Calculations on Pb2ZrS4 (I4/mmm) with r2SCAN, of the electrons alone, at long wavelengths yield a birefringence of 0.235 and a refractive index of 3.266. Calculations on HgPtS<sub>2</sub> (C2/m) with r2SCAN, of the electrons alone, at long wavelengths yield a birefringence of 0.897 and a refractive index of 3.157. With r2SCAN, of the electrons alone, at long wavelengths, we obtain for As<sub>2</sub>Rb<sub>2</sub>Si (Ibam) a birefringence of 0.543 and a refractive index of 2.342. Calculations on I<sub>2</sub>NbSe<sub>2</sub> (P-1) with r2SCAN, of the electrons alone yield a birefringence of 0.509 and a refractive index of 2.610. Calculations on Al<sub>2</sub>Be<sub>3</sub>F<sub>14</sub>Na<sub>2</sub> (P-1) with r2SCAN, of the electrons alone, at long wavelengths yield a birefringence of 0.011 and a refractive index of 1.300. With r2SCAN, of the electrons alone, at long wavelengths, we obtain for CuLiO<sub>2</sub> (P4<sub>1</sub>2<sub>1</sub>2) a birefringence of 0.824 and a refractive index of 3.353. With r2SCAN, of the electrons alone, at long wavelengths, we obtain for KS<sub>2</sub>Y (R-3m) a birefringence of 0.243 and a refractive index of 2.111. Calculations on Cl<sub>3</sub>OTa (Immm) with r2SCAN, of the electrons alone, at long wavelengths yield a birefringence of 0.180 and a refractive index of 1.926.